Computed values

Within r2SCAN+rVV10, a Gd-for-Pb substitution (Gd_Pb) in B1 lead sulfide is found to have a net atomic charge of Gd from Bader analysis, defect charge state +1 of 1.94 e.
A Gd-for-Cd substitution (Gd_Cd) in cubic cadmium telluride was studied in r2SCAN+rVV10, where its net atomic charge of Gd from Bader analysis, defect charge state +1 equals 1.74 e.